## diffusive transport of silicon in the bulk of rhodium
PBEsol results
remark: the same calculation in r2SCAN missed its lab check
migration barrier of the Si_Rh–V_Rh complex: 1.31 eV